Computed values

When NaNpF₆ (space group Fm3̄m, cubic) is calculated with r2SCAN+U, the cell volume per atom is 20 A^3/atom.
We ran r²SCAN on TiNi₄Ir (space group F4̄3m, cubic) and found that its cell volume per atom is 12 A^3/atom.
We ran r²SCAN on LaRh₃Sn₂ (space group Imma, orthorhombic) and found that its cell volume per atom is 20 A^3/atom.
When SrHf₄S₈ (space group R3̄m, rhombohedral) is calculated with r²SCAN, the cell volume per atom is 25 A^3/atom.
We ran r²SCAN on Yb₂CoH₅ (space group I4mm, tetragonal) and found that its cell volume per atom is 10 A^3/atom.
When NbCoNiB2 (space group I-4m2) is calculated with r²SCAN, the cell volume per atom is 10 A^3/atom.
When CuCo₂O₄ (space group I4₁/amd, tetragonal) is calculated with r2SCAN+U, the cell volume per atom is 9 A^3/atom.
We ran r2SCAN+U on CeBi2MnO6 (space group R3) and found that its cell volume per atom is 15 A^3/atom.
We ran r2SCAN+rVV10 on C₁₈H₂₀N₆O₆ (space group P1̄, triclinic) and found that its cell volume per atom is 9 A^3/atom.
We ran r²SCAN on ordered Ca₃In₁.₅Al₀.₅ (space group P2₁/m, monoclinic) and found that its cell volume per atom is 30 A^3/atom.
We ran r2SCAN+rVV10 on C₉H₁₅CoNO₇P₂ (space group Cc, monoclinic) and found that its cell volume per atom is 9 A^3/atom.
We ran r²SCAN on ScPd₈Sb₂ (space group Immm, orthorhombic) and found that its cell volume per atom is 17 A^3/atom.
We ran r2SCAN+U+rVV10 on Rb₃Fe₂Cl₈ (space group C2/m, monoclinic) and found that its cell volume per atom is 30 A^3/atom.
We ran r2SCAN+U+rVV10 on KCuFeBr₅ (space group P1, triclinic) and found that its cell volume per atom is 29 A^3/atom.
When Zr₆Bi₂Sb (space group P6̄2m, hexagonal) is calculated with r²SCAN, the cell volume per atom is 24 A^3/atom.
We ran r2SCAN+rVV10 on CsInNbCl₆ (space group C2/c, monoclinic) and found that its cell volume per atom is 32 A^3/atom.
We ran r²SCAN on LaNiAs (space group I4₁md, tetragonal) and found that its cell volume per atom is 21 A^3/atom.
We ran r2SCAN+rVV10 on Ra₃GaN₃ (space group P6₃/m, hexagonal) and found that its cell volume per atom is 25 A^3/atom.
When LaNi₄Sb₂ (space group P4₂/mnm, tetragonal) is calculated with r²SCAN, the cell volume per atom is 17 A^3/atom.
When Ru2MnAl (space group P4/mmm) is calculated with r²SCAN, the cell volume per atom is 13 A^3/atom.
We ran r2SCAN+U on La₂CuNiO₆ (space group R3̄, rhombohedral) and found that its cell volume per atom is 11 A^3/atom.
We ran r2SCAN+rVV10 on C₂₂H₁₀F₆ (space group P2₁/c, monoclinic) and found that its cell volume per atom is 10 A^3/atom.
We ran r²SCAN on Ag₃Rh(PO₄)₂ (space group C2/m, monoclinic) and found that its cell volume per atom is 12 A^3/atom.
We ran r²SCAN on Y₄Rh₃Pd (space group P4/mmm, tetragonal) and found that its cell volume per atom is 20 A^3/atom.
We ran r²SCAN on La₂Rh₂In (space group Immm, orthorhombic) and found that its cell volume per atom is 24 A^3/atom.
We ran r²SCAN on Zr3Ru2Pd (space group P4/mmm) and found that its cell volume per atom is 18 A^3/atom.
We ran r2SCAN+rVV10 on SrPb₃I₈ (space group R3̄m, rhombohedral) and found that its cell volume per atom is 43 A^3/atom.
When Li₃PuTi₂Se₆ (space group C2/m, monoclinic) is calculated with r²SCAN, the cell volume per atom is 21 A^3/atom.
When LiAgGaBr₅ (space group C2/c, monoclinic) is calculated with r2SCAN+rVV10, the cell volume per atom is 28 A^3/atom.
When Ba₂MnSi₂O₇ (space group C2/c, monoclinic) is calculated with r2SCAN+U, the cell volume per atom is 15 A^3/atom.
We ran r2SCAN+U+rVV10 on SrIn₂TiF₈ (space group P2/m, monoclinic) and found that its cell volume per atom is 17 A^3/atom.
We ran r2SCAN+rVV10 on PbSCl (space group C2/m, monoclinic) and found that its cell volume per atom is 28 A^3/atom.